Q: What does HSE06 hybrid DFT give for Li2RuNbO6 in Pc?
A: The computed direct gap Eg^dir is 2.13 eV.

Q: What does HSE06 hybrid DFT give for AlBe₄NO₄ in No. 1?
A: The computed direct gap Eg^dir is 7.00 eV.

Q: What does r2SCAN meta-GGA give for CuO₆S₂Sr in No. 2?
A: The computed direct gap Eg^dir is 0.49 eV.

Q: What does r2SCAN meta-GGA give for AlLaMn₃N₄ in No. 88?
A: The computed direct gap Eg^dir is 0.09 eV.

Experimentally, MgF2 (P42/mnm) has an optical gap of 11.8 eV (single crystal) and a density of 3.18 g/cm³ (Irtran 1).
Q: What does r2SCAN0 give for MgF2 in Pa-3?
A: The computed direct gap Eg^dir is 10.95 eV, the theoretical density is 3.51 g/cm^3 and the decomposition energy (negative if stable) is 60 meV/atom.

Q: What does r2SCAN+U give for CaMg₁₂O₁₈V₅ in No. 8?
A: The computed direct gap Eg^dir is 2.39 eV.

Q: What does HSE06 hybrid DFT give for Rb3Li(O2)4 in I4/mmm?
A: The computed direct gap Eg^dir is 0.45 eV.

Q: What does HSE06 hybrid DFT give for Au₂CaSn₂Th in No. 115?
A: The computed direct gap Eg^dir is 0.48 eV.

Q: What does HSE06 hybrid DFT give for MnO₃Tc in No. 161?
A: The computed direct gap Eg^dir is 2.66 eV, the theoretical density is 6.09 g/cm^3 and the decomposition energy (negative if stable) is 23 meV/atom.

Q: What does HSE06 hybrid DFT give for K₆MgSi₈ in No. 205?
A: The computed direct gap Eg^dir is 2.62 eV.

Q: What does r2SCAN+U+rVV10 give for Fe₃O₆Sb in No. 147?
A: The computed direct gap Eg^dir is 1.62 eV.

Task: estimate the HSEsol result for CsCu3TiSe4 in P21/m.
Answer: computed direct gap Eg^dir 2.51 eV, bandgap calculated with spin–orbit coupling (SOC) 2.25 eV, theoretical density 5.23 g/cm^3 and decomposition energy (negative if stable) -11 meV/atom

Q: What does HSE06 hybrid DFT give for CoO₄Sr₂Zn in No. 26?
A: The computed direct gap Eg^dir is 3.32 eV and the theoretical density is 5.48 g/cm^3.

Q: What does HSE06 hybrid DFT give for Ag₂K₈S₈W in No. 5?
A: The computed direct gap Eg^dir is 2.03 eV and the bandgap calculated with spin–orbit coupling (SOC) is 1.94 eV.

Task: estimate the r2SCAN meta-GGA result for In₄O₁₁Pa₂ in No. 3.
Answer: computed direct gap Eg^dir 2.00 eV

Task: estimate the r2SCAN meta-GGA result for Ag₄AlO₆V in No. 31.
Answer: computed direct gap Eg^dir 0.64 eV